Within HSE06-D3(BJ) on r2SCAN+rVV10 geometries, unsupported defect-free monolayer hexagonal BN carrying a single selenium atom (remark: barely checked against measurements) is found to have an atomic binding energy at the strongest binding site (free-atom reference, exothermic positive) of 0.48 eV.
one Ir adatom on free-standing graphene containing a V3 triple vacancy was studied in RPBE on r2SCAN+rVV10 geometries (remark: the same calculation in r2SCAN+rVV10 missed its lab check), where its E_bind at the most favourable binding site, free-atom reference, positive when bound equals 8.31 eV and its ΔE_min (ref. adatom on pristine sheet) equals -7.66 eV.
lone tantalum atom on a free-standing one-layer 1H-MoSe2 membrane with one missing Se atom in the top face was studied in r2SCAN+rVV10 (remark: this method missed its lab check), where its E_bind at the most favourable binding site, free-atom reference, positive when bound equals 6.38 eV, its most favorable site energy measured from bulk tantalum equals 1.92 eV and its ΔE_min (ref. adatom on pristine sheet) equals -3.87 eV.
Within DFT-r2SCAN, the defect pair of copper and off-center sulfur, each replacing one aluminum atom, in aluminum (space group Fm-3m, no. 225) (108-site supercell, pair separation 4.34 Å, lattice-site separation 3.99 Å, no common host neighbors, S coordinated by 3 Al) (remark: this method missed its lab check on indium's pairs in Cu and Ag; may include binding to the vacancy beside S; may not be converged with the k-mesh) is found to have an Eb (positive if bound) of 0.001 eV.
Fe single atom + V_S(top) + V_S(bottom), nearest pair, in free-standing 1T-ZrS2 monolayer was studied in HSE06+rVV10 on r2SCAN+rVV10 geometries (remark: the same calculation in r2SCAN+rVV10 missed its lab check; the empty opening is metastable), where its E_bind at the most favourable binding site, free-atom reference, positive when bound equals 3.22 eV, its energy at the top of the pass-through barrier, relative to the atom far from the sheet equals -1.67 eV, its ΔE_min (ref. adatom on pristine sheet) equals -0.17 eV and its energy relative to an adatom on the pristine sheet at the transition state for passing through equals 1.38 eV.
Within RPBE on r2SCAN+rVV10 geometries, one Cs atom on free-standing monolayer h-BN with a 21.8° tilt boundary of pentagons and heptagons, with B-B bonds (remark: the same calculation in r2SCAN+rVV10 missed its lab check) is found to have an E_bind at the most favourable binding site, free-atom reference, positive when bound of 0.19 eV, an energy at the top of the pass-through barrier, relative to the atom far from the sheet of 8.99 eV, a ΔE_min (ref. adatom on pristine sheet) of -0.28 eV and an energy relative to an adatom on the pristine sheet at the transition state for passing through of 8.89 eV.
Within rev-vdW-DF2 on r2SCAN+rVV10 geometries, one Sn atom on unsupported monolayer h-BN with one missing B atom (remark: the same calculation in r2SCAN+rVV10 missed its lab check) is found to have an E_bind at the most favourable binding site, free-atom reference, positive when bound of 7.51 eV and a ΔE_min (ref. adatom on pristine sheet) of -6.99 eV.
Within r2SCAN+rVV10, Y/1T-PtSe2 monolayer with one upper-face Se monovacancy (one Y atom, no substrate) (remark: this method missed its lab check; a lower state that displaces an atom of the sheet isn't counted) is found to have an E_bind at the most favourable binding site, free-atom reference, positive when bound of 6.75 eV, a most favorable site energy measured from bulk yttrium of -2.42 eV and a ΔE_min (ref. adatom on pristine sheet) of -2.17 eV.
Zn adatom on free-standing 1H-WS2 monolayer with a WS_3 vacancy cut from the upper face, one W removed with three of its S neighbours was studied in RPBE on r2SCAN+rVV10 geometries (remark: the same calculation in r2SCAN+rVV10 missed its lab check), where its E_bind at the most favourable binding site, free-atom reference, positive when bound equals 0.69 eV, its energy at the top of the pass-through barrier, relative to the atom far from the sheet equals -0.55 eV, its ΔE_min (ref. adatom on pristine sheet) equals -0.82 eV and its energy relative to an adatom on the pristine sheet at the transition state for passing through equals -0.67 eV.
Within r2SCAN+rVV10, one Ni atom on free-standing pristine monolayer h-BN, at 6% biaxial tension (remark: this method missed its lab check) is found to have an E_bind at the most favourable binding site, free-atom reference, positive when bound of 1.13 eV, an energy at the top of the pass-through barrier, relative to the atom far from the sheet of 0.79 eV, a most favorable site energy measured from bulk nickel of 3.72 eV and a transition-state energy of through-layer migration, bulk nickel as reference of 5.64 eV.
The F-S pair (F on Cu's site and S on Cu's site) in Cu (space group Fm-3m) (108-site supercell, 3.02 Å apart, on lattice sites 3.57 Å apart, sharing 4 host neighbours) was studied in DFT-r2SCAN (remark: this method missed its lab check on indium's pairs in Cu and Ag), where its Eb (positive if bound) equals 0.311 eV.
lone vanadium atom on a free-standing one-layer 1H-MoSe2 membrane with one missing Se atom in the top face was studied in r2SCAN+rVV10 (remark: this method missed its lab check), where its E_bind at the most favourable binding site, free-atom reference, positive when bound equals 4.13 eV, its energy at the top of the pass-through barrier, relative to the atom far from the sheet equals -1.51 eV, its most favorable site energy measured from bulk vanadium equals 0.78 eV, its transition-state energy of through-layer migration, bulk vanadium as reference equals 3.41 eV, its ΔE_min (ref. adatom on pristine sheet) equals -2.16 eV and its energy relative to an adatom on the pristine sheet at the transition state for passing through equals 0.47 eV.
K single atom + V_Se(top) + V_Se(bottom), nearest pair, in free-standing 1T-PtSe2 monolayer was studied in HSE06+rVV10 on r2SCAN+rVV10 geometries (remark: the same calculation in r2SCAN+rVV10 missed its lab check), where its E_bind at the most favourable binding site, free-atom reference, positive when bound equals 3.21 eV, its energy at the top of the pass-through barrier, relative to the atom far from the sheet equals -0.80 eV, its ΔE_min (ref. adatom on pristine sheet) equals -1.28 eV and its energy relative to an adatom on the pristine sheet at the transition state for passing through equals 1.13 eV.
one Ru atom on free-standing monolayer h-BN with a single B vacancy, at 4% biaxial tension was studied in RPBE on r2SCAN+rVV10 geometries (remark: the same calculation in r2SCAN+rVV10 missed its lab check), where its E_bind at the most favourable binding site, free-atom reference, positive when bound equals 8.31 eV, its energy at the top of the pass-through barrier, relative to the atom far from the sheet equals -7.02 eV, its ΔE_min (ref. adatom on pristine sheet) equals -7.57 eV and its energy relative to an adatom on the pristine sheet at the transition state for passing through equals -6.29 eV.
one Sr atom on free-standing pristine monolayer 1H-WS2 was studied in rev-vdW-DF2 on r2SCAN+rVV10 geometries (remark: the same calculation in r2SCAN+rVV10 missed its lab check), where its E_bind at the most favourable binding site, free-atom reference, positive when bound equals 0.85 eV and its energy at the top of the pass-through barrier, relative to the atom far from the sheet equals 6.98 eV.
Within HSE06+rVV10 on r2SCAN+rVV10 geometries, a lone W atom on a free-standing graphene membrane with a 21.8° tilt grain boundary consisting of pentagons and heptagons (remark: the same calculation in r2SCAN+rVV10 missed its lab check) is found to have an E_bind at the most favourable binding site, free-atom reference, positive when bound of 1.19 eV, an energy at the top of the pass-through barrier, relative to the atom far from the sheet of 2.19 eV, a ΔE_min (ref. adatom on pristine sheet) of -0.63 eV and an energy relative to an adatom on the pristine sheet at the transition state for passing through of 2.74 eV.
a lone bismuth (Bi) atom on free-standing monolayer hexagonal BN with a single B vacancy whose 3 surrounding atoms are O-substituted was studied in HSE06+rVV10 on r2SCAN+rVV10 geometries (remark: the same calculation in r2SCAN+rVV10 missed its lab check), where its E_bind at the most favourable binding site, free-atom reference, positive when bound equals 0.20 eV, its energy at the top of the pass-through barrier, relative to the atom far from the sheet equals 5.90 eV, its ΔE_min (ref. adatom on pristine sheet) equals -0.02 eV and its energy relative to an adatom on the pristine sheet at the transition state for passing through equals 6.09 eV.
Within rev-vdW-DF2, Sr (single atom) / free-standing pristine 1L 1H-TaS2 (remark: the same calculation in r2SCAN+rVV10 missed its lab check) is found to have an E_bind at the most favourable binding site, free-atom reference, positive when bound of 4.74 eV, an energy at the top of the pass-through barrier, relative to the atom far from the sheet of 1.78 eV, a most favorable site energy measured from bulk strontium of -3.16 eV and a transition-state energy of through-layer migration, bulk strontium as reference of 3.36 eV.
one Hf atom on free-standing monolayer 1H-MoS2 with a 21.8° tilt boundary of pentagons and heptagons, with Mo-Mo bonds was studied in r2SCAN+rVV10 (remark: this method missed its lab check), where its E_bind at the most favourable binding site, free-atom reference, positive when bound equals 6.99 eV, its energy at the top of the pass-through barrier, relative to the atom far from the sheet equals -5.44 eV, its most favorable site energy measured from bulk hafnium equals -0.31 eV, its transition-state energy of through-layer migration, bulk hafnium as reference equals 1.25 eV, its ΔE_min (ref. adatom on pristine sheet) equals -4.20 eV and its energy relative to an adatom on the pristine sheet at the transition state for passing through equals -2.64 eV.
In adatom on free-standing graphene with a F-passivated six-atom pore (one ring missing), one F on each of the 6 rim atoms was studied in rev-vdW-DF2 on r2SCAN+rVV10 geometries (remark: the same calculation in r2SCAN+rVV10 missed its lab check; a lower state that displaces an atom of the sheet isn't counted), where its E_bind at the most favourable binding site, free-atom reference, positive when bound equals 1.04 eV and its ΔE_min (ref. adatom on pristine sheet) equals -0.09 eV.
Within RPBE on r2SCAN+rVV10 geometries, one Re atom on free-standing monolayer 1H-WS2 with two S vacancies, one in each face and as close as they can be (remark: the same calculation in r2SCAN+rVV10 missed its lab check; a second code binds it more weakly) is found to have an E_bind at the most favourable binding site, free-atom reference, positive when bound of 3.26 eV and an energy at the top of the pass-through barrier, relative to the atom far from the sheet of -0.14 eV.
Within HSE06+rVV10 on r2SCAN+rVV10 geometries, one In atom on substrate-free monolayer 1H-MoS2 with a Mo-centred vacancy complex that includes all six S neighbours, three from each face (remark: the same calculation in r2SCAN+rVV10 missed its lab check; the empty opening is metastable) is found to have an E_bind at the most favourable binding site, free-atom reference, positive when bound of 6.57 eV and a ΔE_min (ref. adatom on pristine sheet) of -5.08 eV.
single Al atom on unsupported graphene with a six-carbon pore, one hexagon in size, whose 6 pore-edge atoms are substituted by O was studied in rev-vdW-DF2 on r2SCAN+rVV10 geometries (remark: the same calculation in r2SCAN+rVV10 missed its lab check), where its E_bind at the most favourable binding site, free-atom reference, positive when bound equals 1.13 eV and its ΔE_min (ref. adatom on pristine sheet) equals 0.01 eV.
Within HSE06+rVV10 on r2SCAN+rVV10 geometries, one Fe atom on free-standing monolayer 1H-WS2 with a vacancy of one W and all its six S neighbours (remark: the same calculation in r2SCAN+rVV10 missed its lab check; the empty opening is metastable) is found to have an E_bind at the most favourable binding site, free-atom reference, positive when bound of 5.68 eV and a ΔE_min (ref. adatom on pristine sheet) of -5.05 eV.